Q: What does the RPA on a reaction (on r2SCAN's orbitals) give for tetragonal IrZr4 in P-421c (reaction: uptake_H2)?
A: The energy given off on taking up H2 by the RPA is 2.66 eV per molecule.